DFT results

[r2SCAN] hexagonal N2 Sc1 Ta1 in P6₃/mmc, no. 194: shear modulus = 211 GPa, Young modulus = 511 GPa
[r2SCAN] triclinic La5 Li1 N10 O1 Si4 in P1, no. 1: shear modulus = 77 GPa, Young modulus = 196 GPa
[r2SCAN] trigonal Cu1 Ni1 Sb2 in P3̄m1, no. 164: shear modulus = 43 GPa, Young modulus = 114 GPa
[r2SCAN] tetragonal Fe15 Ga1 Ge4 in P4/mmm, no. 123: shear modulus = 72 GPa, Young modulus = 188 GPa